Rh4AgCu (Amm2), on the lattice of Co4AgCu by PBEsol+DMFT → largest lasting moment of a d shell in the paramagnet 0.178 μB, largest instantaneous moment of a d shell 1.260 μB, mass enhancement of the quasiparticles 1.225
Mn5Ir4 (I4/mmm, No. 139), at a pressure of 3 GPa by PBEsol+DMFT (remark: not the ground state) → largest lasting moment of a d shell in the paramagnet 1.954 μB, largest instantaneous moment of a d shell 2.732 μB, mass enhancement of the quasiparticles 3.778
Sc3Rh2Pt (P4/mmm, No. 123) by PBEsol+DMFT → largest lasting moment of a d shell in the paramagnet 0.041 μB, largest instantaneous moment of a d shell 1.177 μB, mass enhancement of the quasiparticles 1.042
HfRuIn5 (P4/mmm) by PBEsol+DMFT → largest lasting moment of a d shell in the paramagnet 0.085 μB, largest instantaneous moment of a d shell 1.417 μB, mass enhancement of the quasiparticles 1.065
Gd3NiAl3Ge2 (P-62m, No. 189) by PBEsol+DMFT → largest lasting moment of a d shell in the paramagnet 0.092 μB, largest instantaneous moment of a d shell 1.016 μB, mass enhancement of the quasiparticles 1.070
Fe5Pt3 (P4/mmm) by PBEsol+DMFT → largest lasting moment of a d shell in the paramagnet 2.290 μB, largest instantaneous moment of a d shell 2.647 μB
Mn4CoPtNi4 (P4/m) by PBEsol+DMFT (remark: not the ground state) → largest lasting moment of a d shell in the paramagnet 3.377 μB, largest instantaneous moment of a d shell 3.576 μB
hexagonal iron germanide (P6/mmm, No. 191), ε_[0001] = -1.5%, uniaxial by PBEsol+DMFT → largest lasting moment of a d shell in the paramagnet 1.155 μB, largest instantaneous moment of a d shell 1.994 μB, mass enhancement of the quasiparticles 2.847
ScTi2Cr3 (P4/mmm), +1.2% biaxial strain in the (001) plane by PBEsol+DMFT → largest lasting moment of a d shell in the paramagnet 2.707 μB, largest instantaneous moment of a d shell 3.156 μB
hematophanite (Pb4Fe3O8Cl) by PBEsol+DMFT → largest lasting moment of a d shell in the paramagnet 4.681 μB, largest instantaneous moment of a d shell 4.711 μB
BaRh2Sn (P63/mmc, No. 194) by PBEsol+DMFT → largest lasting moment of a d shell in the paramagnet 0.074 μB, largest instantaneous moment of a d shell 1.103 μB, mass enhancement of the quasiparticles 1.155
TiPdAu (I4mm), -2% uniaxial strain along [110] by PBEsol+DMFT → largest lasting moment of a d shell in the paramagnet 0.131 μB, largest instantaneous moment of a d shell 1.609 μB, mass enhancement of the quasiparticles 1.164
CrS2 (C2/m), on the lattice of TiS2 by PBEsol+DMFT → largest lasting moment of a d shell in the paramagnet 2.414 μB, largest instantaneous moment of a d shell 2.861 μB
CrV2WN4 (P-6m2) by PBEsol+DMFT → largest lasting moment of a d shell in the paramagnet 0.537 μB, largest instantaneous moment of a d shell 1.988 μB, mass enhancement of the quasiparticles 1.342
PdCu2Te6 (P-31m, No. 162) by PBEsol+DMFT → largest lasting moment of a d shell in the paramagnet 0.029 μB, largest instantaneous moment of a d shell 0.811 μB, mass enhancement of the quasiparticles 1.005
TiTaO4 (P2/c, No. 13) by PBEsol+DMFT → largest lasting moment of a d shell in the paramagnet 0.834 μB, largest instantaneous moment of a d shell 1.325 μB, mass enhancement of the quasiparticles 3.923